Simulation summary

DFT-LDA gives a (0 1 0)-oriented surface of orthorhombic MnCoP (Pnma) (3.4 Å thin film) (remark: doubtful: it includes the strain energy of another functional's geometry) a surface energy σ of 2.89 J/m^2. PBE+D3 predicts that a (1 1 0)-oriented surface of GaSb (17.6 Å thin film) (remark: doubtful: it includes the strain energy of another functional's geometry) has a surface energy σ of 0.63 J/m^2. PBEsol+D3(BJ) predicts that a (11-20)-oriented surface of trigonal Ga2PAs (P3m1) (7.8 Å thin film) (remark: doubtful: it includes the strain energy of another functional's geometry) has a surface energy σ of 0.97 J/m^2. GGA-PBE predicts that a (0 0 1)-oriented surface of monoclinic ZrO2 (5.3 Å thin film) has a surface energy σ of 1.04 J/m^2. Experiment gives ZrO2 (monoclinic, P21/c) a mean surface energy of 2.9 J/m² (surface enthalpy, hydrated surface, averaged over facets, calorimetry on nanoparticles). GGA-PBE gives a (0 0 1)-oriented surface of B27 TiSi (10.0 Å thin film) a surface energy σ of 2.42 J/m^2. GGA-PBEsol gives a (11-20)-oriented surface of hexagonal LiScS2 (P-6m2) (13.0 Å thin film) a surface energy σ of 0.42 J/m^2. DFT-LDA predicts that a (11-20)-oriented surface of rhombohedral GaAl4Sb5 (R3m) (4.4 Å thin film) (remark: doubtful: it includes the strain energy of another functional's geometry) has a surface energy σ of 0.62 J/m^2. r²SCAN predicts that a (1 1 0)-oriented surface of orthorhombic TiTaC (Imma) (8.7 Å thin film) (remark: doubtful: it includes the strain energy of another functional's geometry) has a surface energy σ of 2.21 J/m^2. PET-OMat-S (machine-learned potential) predicts that the (11-20) surface of Mn2SeTe (R3m) (4.2 Å film) (remark: not the ground state) has a surface energy σ of 0.28 J/m^2. PBE+D4 gives a (11-20)-oriented surface of rhombohedral Sb (R-3m) (8.8 Å thin film) (remark: doubtful: it includes the strain energy of another functional's geometry) a surface energy σ of 0.61 J/m^2. MACE-MPA-0 (machine-learned potential) predicts that a (1 1 0)-oriented surface of tetragonal YPtZn (I4mm) (7.5 Å thin film) has a surface energy σ of 0.76 J/m^2. MACE-MPA-0+D3(BJ) (machine-learned potential) gives a (0 1 0)-oriented surface of monoclinic NaSc2AgO4 (C2/m) (8.0 Å thin film) a surface energy σ of 1.57 J/m^2. GGA-PBEsol predicts that a (1 0 0)-oriented surface of orthorhombic Pd2GeSi (Pmn2_1) (7.0 Å thin film) has a surface energy σ of 1.47 J/m^2. MACE-MPA-0 (machine-learned potential) predicts that the (100) surface of NiCu6 (C2/m) (4.1 Å film) has a surface energy σ of 1.46 J/m^2. GGA-PBE gives the (100) surface of AgCuIn4 (I422) (10.3 Å film) a surface energy σ of 0.51 J/m^2. GGA-PBE gives a (11-20)-oriented surface of 4H-ZnS (7.7 Å thin film) a surface energy σ of 0.39 J/m^2. GGA-PBE gives a (11-20)-oriented surface of trigonal MgZnSe2 (P3m1) (8.2 Å thin film) (remark: doubtful: it includes the strain energy of another functional's geometry) a surface energy σ of 0.31 J/m^2. GGA-PBEsol predicts that a (11-20)-oriented surface of rhombohedral TlSbPBr (R3m) (7.9 Å thin film) has a surface energy σ of 0.22 J/m^2. MS2 predicts that the (001) surface of rock-salt RbCl (Fm-3m) (16.4 Å film) (remark: doubtful: it includes the strain energy of another functional's geometry) has a surface energy σ of 0.12 J/m^2. DFT-LDA predicts that a (1 1 0)-oriented surface of α-WSi2 (6.8 Å thin film) has a surface energy σ of 2.59 J/m^2. CHGNet 0.3.0 (machine-learned potential) predicts that a (0 0 1)-oriented surface of orthorhombic Ti2Pd3 (Cmcm) (4.6 Å thin film) has a surface energy σ of 0.94 J/m^2. GGA-PBEsol predicts that the (11-20) surface of InAl2N2P (P3m1) (6.9 Å film) has a surface energy σ of 0.88 J/m^2. PET-MAD-S 1.6 (machine-learned potential) predicts that a (0 1 0)-oriented surface of orthorhombic K2Au2GeSe4 (Fddd) (14.0 Å thin film) has a surface energy σ of 0.23 J/m^2. GGA-PBE gives a (11-20)-oriented surface of rhombohedral TiNbC2 (R-3m) (7.7 Å thin film) (remark: doubtful: it includes the strain energy of another functional's geometry) a surface energy σ of 3.39 J/m^2. WC predicts that a (1 1 0)-oriented surface of tetragonal NbP (I4_1md) (5.9 Å thin film) (remark: doubtful: it includes the strain energy of another functional's geometry) has a surface energy σ of 2.44 J/m^2. PET-OMat-S (machine-learned potential) gives the (11-20) surface of GaAl3Sb4 (R3m) (4.4 Å film) a surface energy σ of 0.44 J/m^2. GGA-PBEsol gives a (1 0 0)-oriented surface of orthorhombic V3B4 (Immm) (4.4 Å thin film) a surface energy σ of 4.16 J/m^2. PET-MAD-S 1.6 (machine-learned potential) gives a (0 1 0)-oriented surface of orthorhombic Y2Sc3N5 (Immm) (4.6 Å thin film) a surface energy σ of 1.13 J/m^2. GGA-PBEsol gives the (11-20) surface of TiP-type ZrAs (P63/mmc) (5.7 Å film) a surface energy σ of 1.64 J/m^2. WC predicts that a (1 0 1)-oriented surface of khatyrkite (Al2Cu) (7.6 Å thin film) (remark: doubtful: it includes the strain energy of another functional's geometry) has a surface energy σ of 1.27 J/m^2. GGA-PBE gives the (110) surface of BN (F-43m) (5.1 Å film) a surface energy σ of 2.66 J/m^2. PET-OMat-S (machine-learned potential) predicts that a (1 1 0)-oriented surface of zinc-blende AlP (F-43m) (11.6 Å thin film) has a surface energy σ of 0.89 J/m^2.